WC gives HfRu₂Si₂(100) surface (I4/mmm) (4.0 Å thick layer) (remark: doubtful: it includes the strain energy of another functional's geometry) a surface energy γ of 2.49 J/m^2. HSE06 gives a neutral iron vacancy in LaFe₃B₄O₁₂ (R32) (40-atom host supercell) (remark: not the ground state) a calculated largest gap near EF of 1.527 eV, a calculated HOMO-LUMO energy gap ΔEHL of 0.696 eV, a net spin magnetic moment per cell of 22 μB and a maximum local spin moment of 4.150 μB. r2SCAN predicts that a neutral platinum vacancy (site 1 of 3) in Pt₅PdGe₂Si (Cm) (27-atom host supercell) has a mean outward displacement of first-shell atoms from the defect site of 0.000 Å and a maximum atomic displacement in the host lattice of 0.199 Å. LDA gives a substitutional bismuth impurity at the vanadium site (site 2 of 2) in Mo₂V₂S₃Se₅ (Pm) (1 in every 4 substituted) (remark: doubtful) a net spin magnetic moment per cell of 0.564 μB. HSE06 gives GaAlAs₂(100) surface (Imm2) (7.4 Å thick layer) (remark: doubtful: this k-mesh is coarse for a metal) a workfunction of 5.67 eV. LDA predicts that a substitutional hafnium impurity at the platinum site (site 1 of 3) in platinum monosulfide (P4₂/m) (1 in every 16 substituted) (remark: doubtful: it includes the strain energy of another functional's geometry) has a substitution energy of -1.76 eV. EV93 gives a substitutional bismuth impurity at the tellurium site (next to 5 Pb and 1 Sn) in Pb₆SnTe₇ (R3̄) (1 in every 14 substituted) a calculated HOMO-LUMO energy gap ΔEHL of 0.000 eV. rev-vdW-DF2 gives a freestanding sheet of NaOsOCl₄ (C2/m) (2L) (remark: doubtful) an energy of cleavage of 0.21 J/m^2. r2SCAN predicts that the (11-20) surface of Ru5Ni3 (P3m1) (4.0 Å film) (remark: doubtful) has a surface energy γ of 2.90 J/m^2. MS-PBEl predicts that Cu₃Al₅(100) surface (C2/m) (4.6 Å thick layer) has a workfunction of 4.22 eV. r2SCAN predicts that Y₂HfO₅(001) surface (Cmcm) (5.4 Å thick layer) has a conduction band minimum below the vacuum level of 1.14 eV. HSE06 gives Cd₃Hg₂STe₄ (R3m) a calculated bandgap energy of 0.59 eV.